Calculated properties

| crystal | space group | case | functional | remark | result | lab value |
|---|---|---|---|---|---|---|
| Co2 Ga3 Rh1 Zr3 | - | (10-10) film, about 12 Å thick (on the ordered crystal's own axes), with Ni for the outermost Co | DFT-PBEsol | - | DOS within ~0.2 eV of E_F 0.792 states/eV per atom | - |
| As1 Ga1 In1 N1(110) | #26 | 13.2 Å film | r2SCAN+D4 | - | γ_surf 0.83 J/m^2 | - |
| Li2 O7 Ti3 | #11 | substitutional niobium on the titanium site (NbTi) (site 3 of 3), 1 in 12 | DFT-HSE06 | - | computed largest spacing between adjacent energy levels near the Fermi level 4.032 eV; computed E_gap (HOMO-LUMO) 0.000 eV | - |
| Ag5 Pt6(100) | #12 | 22.1 Å film | DFT-r2SCAN | - | workfunction 5.25 eV | - |
| As1 Br2 I1 Zn3 | #6 | - | DFT (LDA) | - | computed largest spacing between adjacent energy levels near the Fermi level 1.177 eV; computed E_gap (HOMO-LUMO) 1.177 eV | - |
| FeCoSi | P-62m | (10-10) surface, 5.1 Å film | DFT-HSE06 | - | DOS within ~0.2 eV of E_F 0.316 states/eV per atom; spin polarization near the Fermi level -6.39 %; max. atomic spin moment m_s 3.037 μ_B | - |
| As1 Cu1 Pd1 Sb1 Sr1 | #67 | substitutional germanium on the arsenic site (GeAs), 1 in 6 | DFT-PBEsol | doubtful | ΔE_sub 0.22 eV | - |
| Ir1 O6 Sr4 | #167 | substitutional cadmium on the iridium site (CdIr), 1 in 4 | DFT-r2SCAN | - | total spin moment per cell 5 μ_B; max. atomic spin moment m_s 0.839 μ_B | - |
| C1 Nb1 Ta1 | #156 | - | DFT-PBEsol | - | DOS within ~0.4 eV of E_F 0.380 states/eV per atom; Hill shear modulus 127.1 GPa; E_Hill 326.7 GPa; elastic stiffness coefficient c11 463.0 GPa; elastic stiffness coefficient c12 157.9 GPa; elastic stiffness coefficient c13 138.6 GPa | - |
| Cu2 Hg1 S3 Si1 Te1 | #8 | substitutional germanium on the silicon site (GeSi), 1 in 4 | DFT (LDA) | doubtful: it includes the strain energy of another functional's geometry | ΔE_sub 0.64 eV | - |
| C1 Ti1 V1(110) | #109 | 6.4 Å film | vdW-DF-cx | - | workfunction 3.87 eV | - |
| MgIr8 | I4/mmm | (110) surface, 11.5 Å film | DFT-HSE06 | - | computed bandgap energy 0.00 eV | - |
| Ca2 I6 Pb1 | #162 | neutral oxygen interstitial (O_i), 27-atom cell, from the pure elements | r2SCAN+D3(BJ) | - | ΔE_f -0.40 eV | - |
| wurtzite-derived Mg2PN3 | - | substitutional niobium on the magnesium site (NbMg), 1 in 12 | DFT-r2SCAN | - | ΔE_sub 3.82 eV | - |
| zircon-type HfSiO4 | - | substitutional iron on the silicon site (FeSi), 1 in 8 | DFT-HSE06 | doubtful: the run may have ended in a false, metastable or unconverged electronic or spin state | computed largest spacing between adjacent energy levels near the Fermi level 2.930 eV; computed E_gap (HOMO-LUMO) 2.930 eV; total spin moment per cell 2 μ_B; max. atomic spin moment m_s 1.732 μ_B | undoped HfSiO4 (amorphous): band gap = 6.0 eV |
| Se3 Sr4 Te1 | #47 | - | DFT-PBEsol | - | bulk modulus B_0 42 GPa | - |